MnPt2Se6, neutral Se-on-Pt antisite defect (SePt) in a sheet, 27-atom cell, from the pure elements
functional: HSE
remark: doubtful: it includes the strain energy of another functional's geometry
defect formation energy: 2.40 eV

Zr6RhAs2 in #157, neutral Zr monovacancy (VZr) (14-fold site), 27-atom cell, from the pure elements
functional: HSE
remark: doubtful: it includes the strain energy of another functional's geometry
defect formation energy: 2.70 eV

Hf2TaIr in #123, neutral Ta-on-Ir antisite defect (TaIr), 32-atom cell, from the pure elements
functional: MACE-MPA-0 (machine-learned potential)
defect formation energy: 2.54 eV

Au2Ga2Sb in #194, neutral Sb-on-Au antisite defect (SbAu), 30-atom cell, from the pure elements
functional: PET-MAD-S 1.6 (machine-learned potential)
defect formation energy: 1.20 eV

TiCu2Al in #10, neutral Cu monovacancy (VCu) (next to 4 Al, 6 Cu and 2 Ti), 36-atom cell, from the pure elements
functional: HSE
remark: doubtful: it includes the strain energy of another functional's geometry
defect formation energy: 0.60 eV

Sc3Hf2ZrN6 in #12, neutral Sc-on-Hf antisite defect (ScHf), 36-atom cell, from the pure elements
functional: r2SCAN+SOC
remark: doubtful: it includes the strain energy of another functional's geometry
defect formation energy: -0.69 eV

Sc5Pd2As in #69, neutral As-on-Pd antisite defect (AsPd), 32-atom cell, from the pure elements
functional: BEEF-vdW
remark: doubtful: it includes the strain energy of another functional's geometry
defect formation energy: -0.66 eV

Si11C in P-4m2, neutral Cu interstitial, 48-atom cell, Si-rich
functional: MACE-MPA-0 (machine-learned potential)
defect formation energy: 1.28 eV

HfWMo2Si8 in #65, neutral Mo monovacancy (VMo), 24-atom cell, from the pure elements
functional: BLYP
remark: doubtful: it includes the strain energy of another functional's geometry
defect formation energy: 3.03 eV

Ti6Ga2N in #123, neutral B interstitial (B_{i}), 36-atom cell, from the pure elements
functional: HSE
remark: doubtful: it includes the strain energy of another functional's geometry
defect formation energy: 0.12 eV

Cd2Zn4SeTe5 in #156, neutral native Te interstitial (Te_{i}), 36-atom cell, from the pure elements
functional: PBEsol+D3(BJ)
remark: doubtful: it includes the strain energy of another functional's geometry
defect formation energy: 1.68 eV

Mg3Sc2Au2Zn in #115, neutral Zn-on-Au antisite defect (ZnAu) (14-fold site), 32-atom cell, from the pure elements
functional: MS-B86bl
remark: doubtful: it includes the strain energy of another functional's geometry
defect formation energy: 1.21 eV

SrZnSi in #194, neutral C interstitial (C_{i}), 24-atom cell, from the pure elements
functional: mBEEF
remark: doubtful: it includes the strain energy of another functional's geometry
defect formation energy: 2.62 eV

Sc2MnPd9 in #123, neutral O interstitial (O_{i}), 24-atom cell, from the pure elements
functional: WC
remark: doubtful: it includes the strain energy of another functional's geometry
defect formation energy: -1.11 eV

MnB2 in #191, neutral Mn-on-B antisite defect (MnB), 24-atom cell, Mn-rich
functional: GGA-PBEsol
defect formation energy: 2.80 eV

MgCu8In3 in #156, neutral Cu monovacancy (VCu) (site 1 of 4), 36-atom cell, from the pure elements
functional: N12
remark: doubtful: it includes the strain energy of another functional's geometry
defect formation energy: 1.04 eV